Within DFT-PBEsol, Mg₃Zn₃SiO₈ (space group #12) (remark: without LO-TO splitting) is found to have a maximum zone-center phonon frequency (no LO-TO splitting) of 627 cm^-1.

Within DFT-r2SCAN, BeHgMnTe₃ (space group #44) (remark: not the ground state; without LO-TO splitting) is found to have a maximum zone-center phonon frequency (no LO-TO splitting) of 427 cm^-1.

Within SOGGA, AlZrZn₂ (space group #123) (remark: without LO-TO splitting) is found to have a maximum zone-center phonon frequency (no LO-TO splitting) of 261 cm^-1.

Within rVV10, Ti₃Sn₂S₅Se₅ (space group #156) (at 8 GPa) (remark: without LO-TO splitting) is found to have a maximum zone-center phonon frequency (no LO-TO splitting) of 358 cm^-1.

PS₂ (space group #12) was studied in rVV10 (remark: without LO-TO splitting), where its maximum zone-center phonon frequency (no LO-TO splitting) equals 484 cm^-1.

Within MACE-MPA-0 (machine-learned potential), NiV₂O₆ (space group #12) (remark: without LO-TO splitting) is found to have a maximum zone-center phonon frequency (no LO-TO splitting) of 976 cm^-1.

Within PET-MAD-S 1.6 (machine-learned potential), Ba₂N₂F (space group #15) ((001) biaxial strain, ε = +2%) (remark: without LO-TO splitting) is found to have a maximum zone-center phonon frequency (no LO-TO splitting) of 1293 cm^-1.

Li₃SbS₄ (space group #215) was studied in optB88-vdW (remark: without LO-TO splitting), where its maximum zone-center phonon frequency (no LO-TO splitting) equals 427 cm^-1.

Within DFT-r2SCAN, Sn₂O₃ (space group #14) (fixed Pb₂O₃ cell) (remark: without LO-TO splitting) is found to have a maximum zone-center phonon frequency (no LO-TO splitting) of 568 cm^-1.

Within DFT-PBEsol, rock-salt TaC (space group #225) ([111] axis strained uniaxially by +3%) (remark: without LO-TO splitting) is found to have a maximum zone-center phonon frequency (no LO-TO splitting) of 548 cm^-1.

Ti₅In (space group #189) was studied in DFT-r2SCAN (remark: without LO-TO splitting), where its maximum zone-center phonon frequency (no LO-TO splitting) equals 258 cm^-1.

Within DFT-r2SCAN, Hg5S2Se2Te (space group R3m) (remark: without LO-TO splitting) is found to have a maximum zone-center phonon frequency (no LO-TO splitting) of 256 cm^-1.